Calculated properties

| Crystal | Theory | Ir-C distance in the transition state (breaking bond) [Å] | Magnitude of the transition state's imaginary frequency (rigid slab) [cm-1] | Net Bader charge on the adsorbate in the transition state [e] | Zero-point correction to the forward barrier [eV] |
|---|---|---|---|---|---|
| reaction IrO(EtCp)* → IrO* + (EtCp)* on Ir(100) | rev-vdW-DF2 | 2.75 | 68 | -0.10 | -0.01 |